compound, symmetry, system, functional, remark, surface energy [J/m2]
K₂ClBr, No. 166, "(112̄0) facet, slab thickness = 4.5 Å", PBE+D3(BJ), doubtful: it includes the strain energy of another functional's geometry, 0.31